Simulation summary

crystal	symmetry	functional	remark	alloy formation enthalpy from the I4/mmm parent compounds Ti2Cu3 and Ti2Ag3 [meV per atom]
Ag5CuTi4	Amm2	PET-OMat-S (machine-learned potential)	doubtful: the cell and its end members may not have kept one structure	28.82
AgCu5Ti4	Cmmm	r²SCAN+D3(BJ)-ATM	doubtful: it includes the strain energy of another functional's geometry	43.60